DFT results

With r²SCAN+rVV10, we obtain for Pt (platinum) a Drude plasma energy (mean over directions) of 9.012 eV and a resistivity times mean free path, ρλ (mean over directions) of 3.546 10⁻¹⁶ Ω m². As measured, it has a plasma energy of 5.1 eV.
With DFT (PBE), we obtain for L10 CuPd a Drude plasma energy (mean over directions) of 5.727 eV, a Drude plasma energy (in the basal plane) of 5.753 eV, a Drude plasma energy (along c) of 5.674 eV, a resistivity times mean free path, ρλ (mean over directions) of 9.367 10⁻¹⁶ Ω m², a resistivity times mean free path, ρλ (in the basal plane) of 9.273 10⁻¹⁶ Ω m² and a resistivity times mean free path, ρλ (along c) of 9.560 10⁻¹⁶ Ω m².
With WC, we obtain for CuPt [P4/mmm] a Drude plasma energy (mean over directions) of 6.580 eV, a Drude plasma energy (in the basal plane) of 6.860 eV, a Drude plasma energy (along c) of 5.981 eV, a resistivity times mean free path, ρλ (mean over directions) of 6.930 10⁻¹⁶ Ω m², a resistivity times mean free path, ρλ (in the basal plane) of 6.104 10⁻¹⁶ Ω m² and a resistivity times mean free path, ρλ (along c) of 9.505 10⁻¹⁶ Ω m².
With DFT (PBE), we obtain for Pd (palladium) a Drude plasma energy (mean over directions) of 7.037 eV and a resistivity times mean free path, ρλ (mean over directions) of 4.333 10⁻¹⁶ Ω m². As measured, it has a plasma energy of 6.5 eV (crystalline, Drude range up to 0.16 eV, damping 0.16 eV, optical).
Calculations on PtAu [P4/mmm] with DFT (PBE) yield a Drude plasma energy (mean over directions) of 6.871 eV, a Drude plasma energy (in the basal plane) of 7.082 eV, a Drude plasma energy (along c) of 6.427 eV, a resistivity times mean free path, ρλ (mean over directions) of 7.588 10⁻¹⁶ Ω m², a resistivity times mean free path, ρλ (in the basal plane) of 6.968 10⁻¹⁶ Ω m² and a resistivity times mean free path, ρλ (along c) of 9.233 10⁻¹⁶ Ω m².
Calculations on RuIr [P4/mmm] with DFT-LDA yield a Drude plasma energy (mean over directions) of 10.23 eV, a Drude plasma energy (in the basal plane) of 10.29 eV, a Drude plasma energy (along c) of 10.11 eV, a resistivity times mean free path, ρλ (mean over directions) of 3.833 10⁻¹⁶ Ω m², a resistivity times mean free path, ρλ (in the basal plane) of 3.766 10⁻¹⁶ Ω m² and a resistivity times mean free path, ρλ (along c) of 3.975 10⁻¹⁶ Ω m².